Computed values

Task: estimate the PBE+U result for ZnSiO3 (C2/m).
Answer: computed bandgap energy 2.86 eV

Task: estimate the PET-OMAD-S (machine-learned potential) result for ordered In0.8Al0.2Sb (#44).
Answer: average volume per atom 33.4 A^3/atom

Q: What does PBE+D3(BJ) give for ordered GaTe0.5Se0.5 (#187) (under biaxial strain of -1% in the (0001) plane)?
A: The length of lattice vector a is 3.895 Å, the cell parameter along the c axis is 16.38 Å, the ρ is 5.340 g/cm3, the avg. NN distance r_NN is 2.510 Å, the distance from selenium to the closest atom in its first coordination shell is 2.517 Å and the largest Se–ligand distance in the first coordination shell is 2.517 Å.

Q: What does DFT-PBE give for Cl2 H4 Mg1 O2 (#12)?
A: The computed bandgap energy is 5.33 eV.